compound; symmetry; functional; result; experiment
orthorhombic MnBO3; #62; DFT (PBEsol); net moment 0.00 μB per atom; -
triclinic Si2Te3I2; #2; r2SCAN+D4; lattice energy 168.4 kJ/mol; -
tetragonal Tl4SnSe3; #140; DFT (PBE); "density 8.30 g/cm³; energy above competing phases 40 meV/atom; cohesive energy 2.73 eV/atom; states at Fermi level 0.011 per eV per atom"; Tl4SnSe3 (P4/ncc): density = 8.25 g/cm³ (directly measured)
monoclinic Ga(OH)F2; #15; DFT (r2SCAN); net moment 0.00 μB per atom; -